Within classical Monte Carlo in a field (on HSE06's couplings and r2SCAN+U's moments), VO₂ (No. 31) is found to have a volumetric ΔS_max magnitude (0–5 T) of 63 mJ/(cm³ K) and a peak magnitude of ΔSM for μ₀ΔH = 5 T of 13.5 J/(kg K).

Within classical Monte Carlo in a field (on HSE06's couplings and r2SCAN's moments), GdCuCr4S8 (F-43m) is found to have a volumetric ΔS_max magnitude (0–5 T) of 36 mJ/(cm³ K) and a peak magnitude of ΔSM for μ₀ΔH = 5 T of 8.6 J/(kg K).